Computed values

* gaseous LaCl2(NEt2), name: dichloro(diethylamido)lanthanum: ωB97M-V//ωB97X-D3(BJ) contribution of lanthanum 6s atomic orbitals to the molecular orbital holding the excess electron in the relaxed anion 43 %, contribution of lanthanum 5d atomic orbitals to the molecular orbital holding the excess electron in the relaxed anion 36 %, portion of the geometry-optimised anion's extra-electron orbital falling outside the shells occupied in the free atoms 19 %, RMS radius of the excess-electron orbital in the relaxed anion 2.6 Å
* gaseous LaCl2(NHtBu), name: (tert-butylamido)dichlorolanthanum: ωB97M-V//ωB97X-D3(BJ) contribution of lanthanum 6s atomic orbitals to the molecular orbital holding the excess electron in the relaxed anion 41 %, contribution of lanthanum 5d atomic orbitals to the molecular orbital holding the excess electron in the relaxed anion 37 %, portion of the geometry-optimised anion's extra-electron orbital falling outside the shells occupied in the free atoms 20 %, RMS radius of the excess-electron orbital in the relaxed anion 2.6 Å